tetragonal Ga2SnTe(110) surface (space group I-42d), top layer half a plane of Ga2SnTe, then Ga2SnTe and Ga2SnTe by r2SCAN+rVV10 → direction-averaged surface stress (tensile positive) 1.6 N/m
Ruddlesden-Popper K3Zn2F7(101) surface, top layer half a plane of F, then ZnF, F and K, from the bulk band edges by DFT (r2SCAN) → ionization potential 6.59 eV